Calculated properties

Within DFT (r2SCAN), intermetallic TiNb [P-3m1] (2/2 superlattice) is found to have a near-Fermi-level density of states (DOS, window half-width ≈ 0.4 eV) of 1.282 states/eV per atom.
CMo2 [P-3m1] was studied in PBEsol+DMFT, where its calculated band gap Eg equals 0.00 eV. Experiment gives CMo2 (phase not stated) a band gap of 0 eV (a metal, no gap).
Hf3Zr3GeBi2 [P3] (2/2 superlattice) was studied in GAM (remark: doubtful: it relaxed to a cell whose proportions differ from the given one's by over 8%), where its cell volume per atom equals 22.6 Å^3/atom.
AlB2-type ZrB2 was studied in DFT (r2SCAN), where its heat of formation equals -1.07 eV per atom. When it is measured, the formation enthalpy is -322.6 kJ/mol (single crystal, 298.15 K, recommended value).
cobalt carbide (Co2C) [Pnnm] was studied in PBEsol+DMFT, where its long-time d-shell moment in the paramagnet (maximum over sites) equals 0.195 Bohr magnetons, its largest unscreened (instantaneous) d-shell local moment equals 1.446 Bohr magnetons and its quasiparticle mass renormalisation equals 1.489.
Within hybrid DFT (HSE06), intermetallic Zr4RhFe [I422] is found to have a near-Fermi-level density of states (DOS, window half-width ≈ 0.4 eV) of 0.658 states/eV per atom.
Within DFT (PBEsol), strontium lead tin oxide (Sr3Pb3Sn2O2) [R-3m] (1/1 superlattice) is found to have a θD^el of 214.9 K.
L10 NiFe was studied in HISS, where its calculated band gap Eg equals 0.00 eV.
intermetallic RhIn2 [Fm-3m] was studied in MACE-MPA-0 (machine-learned potential), where its cell volume per atom equals 21.7 Å^3/atom.
intermetallic LiMgYAg [F-43m] (1/1 superlattice) was studied in MS2, where its near-Fermi-level density of states (DOS, window half-width ≈ 0.4 eV) equals 0.822 states/eV per atom.
Within SevenNet-l3i5 (machine-learned potential), RbCu2Cl2I [P21/m] (remark: doubtful: it relaxed to a cell whose proportions differ from the given one's by over 8%) is found to have a B0 of 12 GPa.
Within MACE-MPA-0 (machine-learned potential), intermetallic Pt4Ag2InGa [P4/mmm] (2/2 superlattice) is found to have a cell volume per atom of 16.5 Å^3/atom.
MnOF2 [P4/mmm] was studied in DFT (r2SCAN), where its net spin moment equals 0.75 μB per atom.
SrCaGe2N2 [P4mm] (1/1 superlattice) was studied in MACE-MPA-0 (machine-learned potential), where its θD^el equals 333.9 K.
AgHfZrPd [P4mm] was studied in DFT (r2SCAN), where its near-Fermi-level density of states (DOS, window half-width ≈ 0.4 eV) equals 0.478 states/eV per atom.
Within vdW-DF2, LiLa2AuO2Te2 [P-4m2] is found to have a heat of formation of -2.26 eV per atom.